First-principles data

A neutral platinum-on-copper antisite defect (PtCu) in L11 PtCu (calculated in a cell of 32 atoms) was studied in DFT (PBE), where its mean radial shift ⟨Δr⟩ of the defect's first neighbours (negative if inward) equals 0.025 angstrom and its maximum host-atom displacement equals 0.054 angstrom.
Ga2AlPAs2 (P3m1) was studied in DFT (PBEsol), where its lowest zone-centre optic mode frequency (negative when imaginary) equals 59.65 cm⁻¹.